rev-vdW-DF2 predicts that the reaction CoCp(CO)2* → Co(CO)2* + (Cp)* on Si-terminated CoSi2(111) precovered with 8.1 H per nm² (1.49 nm² cell) (remark: the layer has a lower arrangement that the search missed; DFT didn't follow the whole path) has a Co-C distance in the transition state (breaking bond) of 2.04 Å, a magnitude of the transition state's imaginary frequency (rigid slab) of 52 cm-1, a net Bader charge on the adsorbate in the transition state of -0.88 e and a zero-point correction to the forward barrier of -0.07 eV.